Simulation summary

With transition-state theory on PBE0-D3(BJ), we obtain for the gas-phase reaction SiH3(NSi2H6) + NH3 → SiH3(NH2) + disilazane (NSi2H6: disilylamido) (remark: not checked against measurements; the barrier from the reactants' complex may be much higher) a log10 of the rate per molecule in s⁻¹ at a co-reactant partial pressure of 100 Pa and 200 °C of -9.6, a log10 of the rate per molecule in s⁻¹ at a co-reactant partial pressure of 100 Pa and 300 °C of -7.5 and a log10 of the rate per molecule in s⁻¹ at a co-reactant partial pressure of 100 Pa and 400 °C of -6.0.
Calculations on the gas-phase reaction AsH2(tBu) + NH3 → AsH(tBu)(NH2) + H2 with transition-state theory on PBE0-D3(BJ) (remark: not checked against measurements; the barrier from the reactants' complex may be much higher) yield a log10 of the rate per molecule in s⁻¹ at a co-reactant partial pressure of 100 Pa and 200 °C of -21.6, a log10 of the rate per molecule in s⁻¹ at a co-reactant partial pressure of 100 Pa and 300 °C of -17.5 and a log10 of the rate per molecule in s⁻¹ at a co-reactant partial pressure of 100 Pa and 400 °C of -14.5.
With transition-state theory on r2SCAN-D4//PBE0-D3(BJ), we obtain for the gas-phase reaction WOF4 + H2 → W(O)HF3 + HF (remark: not checked against measurements) a log10 of the rate per molecule in s⁻¹ at a co-reactant partial pressure of 100 Pa and 200 °C of -13.2, a log10 of the rate per molecule in s⁻¹ at a co-reactant partial pressure of 100 Pa and 300 °C of -10.1 and a log10 of the rate per molecule in s⁻¹ at a co-reactant partial pressure of 100 Pa and 400 °C of -8.0.
Calculations on the gas-phase reaction CoI2 + H2 → CoHI + HI with transition-state theory on ωB97M(2)//PBE0-D3(BJ) (remark: not checked against measurements; the saddle lies below the separated products; spin-orbit coupling is treated only roughly; oxidative addition wasn't searched) yield a log10 of the rate per molecule in s⁻¹ at a co-reactant partial pressure of 100 Pa and 200 °C of -10.6, a log10 of the rate per molecule in s⁻¹ at a co-reactant partial pressure of 100 Pa and 300 °C of -7.3 and a log10 of the rate per molecule in s⁻¹ at a co-reactant partial pressure of 100 Pa and 400 °C of -5.3.
Calculations on the gas-phase reaction B(OtBu)3 + HF → BF(OtBu)2 + tBuOH with transition-state theory on CCSD(T)//PBE0-D3(BJ) (remark: not checked against measurements; the barrier from the reactants' complex may be much higher) yield a log10 of the rate per molecule in s⁻¹ at a co-reactant partial pressure of 100 Pa and 200 °C of -5.5, a log10 of the rate per molecule in s⁻¹ at a co-reactant partial pressure of 100 Pa and 300 °C of -4.1 and a log10 of the rate per molecule in s⁻¹ at a co-reactant partial pressure of 100 Pa and 400 °C of -3.0.
With transition-state theory on ωB97M-V//PBE0-D3(BJ), we obtain for the gas-phase reaction SiMe(OMe)3 + NH3 → SiMe(NH2)(OMe)2 + MeOH (remark: not checked against measurements; the barrier from the reactants' complex may be much higher) a log10 of the rate per molecule in s⁻¹ at a co-reactant partial pressure of 100 Pa and 200 °C of -12.4, a log10 of the rate per molecule in s⁻¹ at a co-reactant partial pressure of 100 Pa and 300 °C of -9.8 and a log10 of the rate per molecule in s⁻¹ at a co-reactant partial pressure of 100 Pa and 400 °C of -8.1.
With transition-state theory on ωB97M-V//PBE0-D3(BJ), we obtain for the gas-phase reaction Ir(iPr-amd)(C2H4)2 + NH3 → Ir(NH2)(C2H4)2 + HiPr-amd (iPr-amd: N,N'-diisopropylacetamidinato) (remark: not checked against measurements; the saddle lies below the separated products; the barrier from the reactants' complex may be much higher) a log10 of the rate per molecule in s⁻¹ at a co-reactant partial pressure of 100 Pa and 200 °C of -5.4, a log10 of the rate per molecule in s⁻¹ at a co-reactant partial pressure of 100 Pa and 300 °C of -2.7 and a log10 of the rate per molecule in s⁻¹ at a co-reactant partial pressure of 100 Pa and 400 °C of -0.8.
Calculations on the gas-phase reaction Ga(OEt)3 + H2O → Ga(OH)(OEt)2 + EtOH with transition-state theory on CCSD(T)//PBE0-D3(BJ) (remark: not checked against measurements; the saddle lies below the separated products; the reactants first form a complex; the barrier from the reactants' complex may be much higher) yield a log10 of the rate per molecule in s⁻¹ at a co-reactant partial pressure of 100 Pa and 200 °C of 5.8, a log10 of the rate per molecule in s⁻¹ at a co-reactant partial pressure of 100 Pa and 300 °C of 5.2 and a log10 of the rate per molecule in s⁻¹ at a co-reactant partial pressure of 100 Pa and 400 °C of 4.8.
With transition-state theory on ωB97M(2)//PBE0-D3(BJ), we obtain for the gas-phase reaction Zn(NEt2)2 + H2O → Zn(NEt2)(OH) + HNEt2 (remark: not checked against measurements; the saddle lies below the separated products; the reactants first form a complex; the barrier from the reactants' complex may be much higher) a log10 of the rate per molecule in s⁻¹ at a co-reactant partial pressure of 100 Pa and 200 °C of 4.3, a log10 of the rate per molecule in s⁻¹ at a co-reactant partial pressure of 100 Pa and 300 °C of 4.0 and a log10 of the rate per molecule in s⁻¹ at a co-reactant partial pressure of 100 Pa and 400 °C of 3.9.
With transition-state theory on CCSD(T)//ωB97M-V, we obtain for the gas-phase reaction Se(NMe2)2 + NH3 → Se(NH2)(NMe2) + HNMe2 (remark: not checked against measurements; the barrier from the reactants' complex may be much higher) a log10 of the rate per molecule in s⁻¹ at a co-reactant partial pressure of 100 Pa and 200 °C of -13.3, a log10 of the rate per molecule in s⁻¹ at a co-reactant partial pressure of 100 Pa and 300 °C of -10.6 and a log10 of the rate per molecule in s⁻¹ at a co-reactant partial pressure of 100 Pa and 400 °C of -8.7.
With transition-state theory on PBE0-D3(BJ), we obtain for the gas-phase reaction Al(OEt)3 + NH3 → Al(NH2)(OEt)2 + EtOH (remark: not checked against measurements; the saddle lies below the separated products; the reactants first form a complex; the barrier from the reactants' complex may be much higher) a log10 of the rate per molecule in s⁻¹ at a co-reactant partial pressure of 100 Pa and 200 °C of 4.2, a log10 of the rate per molecule in s⁻¹ at a co-reactant partial pressure of 100 Pa and 300 °C of 5.0 and a log10 of the rate per molecule in s⁻¹ at a co-reactant partial pressure of 100 Pa and 400 °C of 5.3.
With transition-state theory on CCSD(T)//PBE0-D3(BJ), we obtain for the gas-phase reaction InEt2(hmds) + H2O → InEt2(OH) + SiMe3(NHSiMe3) (hmds: bis(trimethylsilyl)amido) (remark: not checked against measurements; the saddle lies below the separated products; the reactants first form a complex; the barrier from the reactants' complex may be much higher) a log10 of the rate per molecule in s⁻¹ at a co-reactant partial pressure of 100 Pa and 200 °C of 3.6, a log10 of the rate per molecule in s⁻¹ at a co-reactant partial pressure of 100 Pa and 300 °C of 3.4 and a log10 of the rate per molecule in s⁻¹ at a co-reactant partial pressure of 100 Pa and 400 °C of 3.2.
With transition-state theory on ωB97M-V, we obtain for the gas-phase reaction RhF3 + SiH4 → RhHF2 + SiH3F (remark: not checked against measurements; the reactants first form a complex; oxidative addition wasn't searched; at the collision or kT/h limit) a log10 of the rate per molecule in s⁻¹ at a co-reactant partial pressure of 100 Pa and 400 °C of 6.8.
Calculations on the gas-phase reaction WOCl4 + H2 → W(O)HCl3 + HCl with transition-state theory on r2SCAN-D4//PBE0-D3(BJ) (remark: not checked against measurements) yield a log10 of the rate per molecule in s⁻¹ at a co-reactant partial pressure of 100 Pa and 200 °C of -12.0, a log10 of the rate per molecule in s⁻¹ at a co-reactant partial pressure of 100 Pa and 300 °C of -9.2 and a log10 of the rate per molecule in s⁻¹ at a co-reactant partial pressure of 100 Pa and 400 °C of -7.2.
Calculations on the gas-phase reaction Sb(OEt)3 + H2O → Sb(OH)(OEt)2 + EtOH with transition-state theory on PBE0-D3(BJ) (remark: not checked against measurements; the barrier from the reactants' complex may be much higher) yield a log10 of the rate per molecule in s⁻¹ at a co-reactant partial pressure of 100 Pa and 200 °C of -2.4, a log10 of the rate per molecule in s⁻¹ at a co-reactant partial pressure of 100 Pa and 300 °C of -1.7 and a log10 of the rate per molecule in s⁻¹ at a co-reactant partial pressure of 100 Pa and 400 °C of -1.2.
Calculations on the gas-phase reaction Ru(EtCp)(dmpd) + H2O → Ru(dmpd)(OH) + EtCpH (dmpd: 2,4-dimethylpentadienyl) with transition-state theory on r2SCAN-D4//PBE0-D3(BJ) (remark: not checked against measurements; the saddle lies below the separated products; the barrier from the reactants' complex may be much higher) yield a log10 of the rate per molecule in s⁻¹ at a co-reactant partial pressure of 100 Pa and 200 °C of -12.8, a log10 of the rate per molecule in s⁻¹ at a co-reactant partial pressure of 100 Pa and 300 °C of -10.2 and a log10 of the rate per molecule in s⁻¹ at a co-reactant partial pressure of 100 Pa and 400 °C of -8.4.
With transition-state theory on ωB97M(2)//PBE0-D3(BJ), we obtain for the gas-phase reaction RhF3 + H2 → RhHF2 + HF (remark: not checked against measurements; oxidative addition wasn't searched) a log10 of the rate per molecule in s⁻¹ at a co-reactant partial pressure of 100 Pa and 200 °C of 0.2, a log10 of the rate per molecule in s⁻¹ at a co-reactant partial pressure of 100 Pa and 300 °C of 0.9 and a log10 of the rate per molecule in s⁻¹ at a co-reactant partial pressure of 100 Pa and 400 °C of 1.3.
Calculations on the gas-phase reaction ZrEt4 + NH3 → ZrEt3(NH2) + C2H6 with transition-state theory on r2SCAN-D4//PBE0-D3(BJ) (remark: not checked against measurements; the barrier from the reactants' complex may be much higher) yield a log10 of the rate per molecule in s⁻¹ at a co-reactant partial pressure of 100 Pa and 200 °C of -0.1, a log10 of the rate per molecule in s⁻¹ at a co-reactant partial pressure of 100 Pa and 300 °C of 0.2 and a log10 of the rate per molecule in s⁻¹ at a co-reactant partial pressure of 100 Pa and 400 °C of 0.4.
With transition-state theory on PBE0-D3(BJ), we obtain for the gas-phase reaction MoCl4(PMe3)2 + SiH4 → MoHCl3(PMe3)2 + SiH3Cl (remark: not checked against measurements; oxidative addition wasn't searched) a log10 of the rate per molecule in s⁻¹ at a co-reactant partial pressure of 100 Pa and 200 °C of -13.5, a log10 of the rate per molecule in s⁻¹ at a co-reactant partial pressure of 100 Pa and 300 °C of -11.0 and a log10 of the rate per molecule in s⁻¹ at a co-reactant partial pressure of 100 Pa and 400 °C of -9.1.
Calculations on the gas-phase reaction BBr3 + H2O → BBr2(OH) + HBr with transition-state theory on r2SCAN-D4//PBE0-D3(BJ) (remark: not checked against measurements; the barrier from the reactants' complex may be much higher) yield a log10 of the rate per molecule in s⁻¹ at a co-reactant partial pressure of 100 Pa and 200 °C of 1.2, a log10 of the rate per molecule in s⁻¹ at a co-reactant partial pressure of 100 Pa and 300 °C of 1.5 and a log10 of the rate per molecule in s⁻¹ at a co-reactant partial pressure of 100 Pa and 400 °C of 1.7.
With transition-state theory on r2SCAN-D4//PBE0-D3(BJ), we obtain for the gas-phase reaction AlH3(NEtMe2) + H2O → AlH2(OH)(NEtMe2) + H2 (remark: not checked against measurements; the barrier from the reactants' complex may be much higher) a log10 of the rate per molecule in s⁻¹ at a co-reactant partial pressure of 100 Pa and 200 °C of 0.2, a log10 of the rate per molecule in s⁻¹ at a co-reactant partial pressure of 100 Pa and 300 °C of 0.6 and a log10 of the rate per molecule in s⁻¹ at a co-reactant partial pressure of 100 Pa and 400 °C of 0.8.
With transition-state theory on ωB97M-V//PBE0-D3(BJ), we obtain for the gas-phase reaction Mn(EtCp)2 + HF → Mn(EtCp)F + EtCpH (remark: not checked against measurements; a ground state's spin is unsure; the products need a change of spin; the barrier from the reactants' complex may be much higher) a log10 of the rate per molecule in s⁻¹ at a co-reactant partial pressure of 100 Pa and 200 °C of -9.8, a log10 of the rate per molecule in s⁻¹ at a co-reactant partial pressure of 100 Pa and 300 °C of -7.5 and a log10 of the rate per molecule in s⁻¹ at a co-reactant partial pressure of 100 Pa and 400 °C of -5.9.
With transition-state theory on PBE0-D3(BJ), we obtain for the gas-phase reaction Sn(NMe2)4 + NH3 → Sn(NH2)(NMe2)3 + HNMe2 (remark: not checked against measurements; the barrier from the reactants' complex may be much higher) a log10 of the rate per molecule in s⁻¹ at a co-reactant partial pressure of 100 Pa and 200 °C of -0.6, a log10 of the rate per molecule in s⁻¹ at a co-reactant partial pressure of 100 Pa and 300 °C of 0.1 and a log10 of the rate per molecule in s⁻¹ at a co-reactant partial pressure of 100 Pa and 400 °C of 0.5.
With transition-state theory on r2SCAN-D4//ωB97M-V, we obtain for the gas-phase reaction In(NEtMe)3 + H2S → In(NEtMe)2(SH) + HNEtMe (remark: not checked against measurements; the reactants first form a complex; the barrier from the reactants' complex may be much higher) a log10 of the rate per molecule in s⁻¹ at a co-reactant partial pressure of 100 Pa and 200 °C of 6.3, a log10 of the rate per molecule in s⁻¹ at a co-reactant partial pressure of 100 Pa and 300 °C of 5.4 and a log10 of the rate per molecule in s⁻¹ at a co-reactant partial pressure of 100 Pa and 400 °C of 4.9.
With transition-state theory on PBE0-D3(BJ), we obtain for the gas-phase reaction CdMe2 + HF → CdMeF + CH4 (remark: not checked against measurements; the barrier from the reactants' complex may be much higher) a log10 of the rate per molecule in s⁻¹ at a co-reactant partial pressure of 100 Pa and 200 °C of 0.7, a log10 of the rate per molecule in s⁻¹ at a co-reactant partial pressure of 100 Pa and 300 °C of 1.3 and a log10 of the rate per molecule in s⁻¹ at a co-reactant partial pressure of 100 Pa and 400 °C of 1.7.
With transition-state theory on r2SCAN-D4//PBE0-D3(BJ), we obtain for the gas-phase reaction Ag(iPr-amd) + H2O → Ag(OH) + HiPr-amd (iPr-amd: N,N'-diisopropylacetamidinato) (remark: not checked against measurements; the saddle lies below the separated products; the reactants first form a complex; the barrier from the reactants' complex may be much higher) a log10 of the rate per molecule in s⁻¹ at a co-reactant partial pressure of 100 Pa and 200 °C of 2.1, a log10 of the rate per molecule in s⁻¹ at a co-reactant partial pressure of 100 Pa and 300 °C of 3.1 and a log10 of the rate per molecule in s⁻¹ at a co-reactant partial pressure of 100 Pa and 400 °C of 3.9.
Calculations on the gas-phase reaction Ge(NMe2)4 + NH3 → Ge(NH2)(NMe2)3 + HNMe2 with transition-state theory on r2SCAN-D4//PBE0-D3(BJ) (remark: not checked against measurements; the barrier from the reactants' complex may be much higher) yield a log10 of the rate per molecule in s⁻¹ at a co-reactant partial pressure of 100 Pa and 200 °C of -9.5, a log10 of the rate per molecule in s⁻¹ at a co-reactant partial pressure of 100 Pa and 300 °C of -7.4 and a log10 of the rate per molecule in s⁻¹ at a co-reactant partial pressure of 100 Pa and 400 °C of -5.8.
With transition-state theory on CCSD(T)//PBE0-D3(BJ), we obtain for the gas-phase reaction InMe2(dmp) + NH3 → InMe2(NH2) + NMe2Pr (dmp: 3-dimethylaminopropyl) (remark: not checked against measurements; the barrier from the reactants' complex may be much higher) a log10 of the rate per molecule in s⁻¹ at a co-reactant partial pressure of 100 Pa and 200 °C of -10.9, a log10 of the rate per molecule in s⁻¹ at a co-reactant partial pressure of 100 Pa and 300 °C of -8.5 and a log10 of the rate per molecule in s⁻¹ at a co-reactant partial pressure of 100 Pa and 400 °C of -6.9.
Calculations on the gas-phase reaction TiF4 + NH3 → TiF3(NH2) + HF with transition-state theory on ωB97M(2)//PBE0-D3(BJ) (remark: not checked against measurements; the saddle lies below the separated products; the barrier from the reactants' complex may be much higher) yield a log10 of the rate per molecule in s⁻¹ at a co-reactant partial pressure of 100 Pa and 200 °C of -5.6, a log10 of the rate per molecule in s⁻¹ at a co-reactant partial pressure of 100 Pa and 300 °C of -4.0 and a log10 of the rate per molecule in s⁻¹ at a co-reactant partial pressure of 100 Pa and 400 °C of -2.9.
With transition-state theory on PBE0-D3(BJ), we obtain for the gas-phase reaction MgEt2 + NH3 → MgEt(NH2) + C2H6 (remark: not checked against measurements; the barrier from the reactants' complex may be much higher) a log10 of the rate per molecule in s⁻¹ at a co-reactant partial pressure of 100 Pa and 200 °C of 3.1, a log10 of the rate per molecule in s⁻¹ at a co-reactant partial pressure of 100 Pa and 300 °C of 3.0 and a log10 of the rate per molecule in s⁻¹ at a co-reactant partial pressure of 100 Pa and 400 °C of 3.0.
With transition-state theory on r2SCAN-D4//PBE0-D3(BJ), we obtain for the gas-phase reaction WO2Br2 + NH3 → WO2Br(NH2) + HBr (remark: not checked against measurements; the barrier from the reactants' complex may be much higher) a log10 of the rate per molecule in s⁻¹ at a co-reactant partial pressure of 100 Pa and 200 °C of -3.4, a log10 of the rate per molecule in s⁻¹ at a co-reactant partial pressure of 100 Pa and 300 °C of -2.4 and a log10 of the rate per molecule in s⁻¹ at a co-reactant partial pressure of 100 Pa and 400 °C of -1.6.
With transition-state theory on PBE0-D3(BJ), we obtain for the gas-phase reaction WBr4 + SiH4 → WHBr3 + SiH3Br (remark: not checked against measurements; oxidative addition wasn't searched) a log10 of the rate per molecule in s⁻¹ at a co-reactant partial pressure of 100 Pa and 200 °C of -3.8, a log10 of the rate per molecule in s⁻¹ at a co-reactant partial pressure of 100 Pa and 300 °C of -2.5 and a log10 of the rate per molecule in s⁻¹ at a co-reactant partial pressure of 100 Pa and 400 °C of -1.6.